Simulation summary

Task: estimate the PBEsol + Boltzmann transport with a constant mean free path result for tetragonal LaCoGe₃ (space group No. 107) (cell and coordinates from the r²SCAN meta-GGA) (remark: not checked against measurements).
Answer: transverse orbital magnetoresistance Δρ/ρ (averaged over three axes, with field times mean free path at 100 T nm) 1.1 %, transverse orbital magnetoresistance Δρ/ρ (averaged over three axes, with field times mean free path at 1000 T nm) 34 %, longitudinal orbital magnetoresistance Δρ/ρ (averaged over three axes, with field times mean free path at 100 T nm) 0.45 % and longitudinal orbital magnetoresistance Δρ/ρ (averaged over three axes, with field times mean free path at 1000 T nm) 12 %

Task: estimate the LAK + Boltzmann transport with a constant mean free path result for hexagonal LaRh₃B₂ (space group No. 191) (cell and coordinates from the r²SCAN meta-GGA) (remark: not checked against measurements).
Answer: transverse orbital magnetoresistance Δρ/ρ (averaged over three axes, with field times mean free path at 100 T nm) 0.81 %, transverse orbital magnetoresistance Δρ/ρ (averaged over three axes, with field times mean free path at 1000 T nm) 36 %, longitudinal orbital magnetoresistance Δρ/ρ (averaged over three axes, with field times mean free path at 100 T nm) 0.37 % and longitudinal orbital magnetoresistance Δρ/ρ (averaged over three axes, with field times mean free path at 1000 T nm) 11 %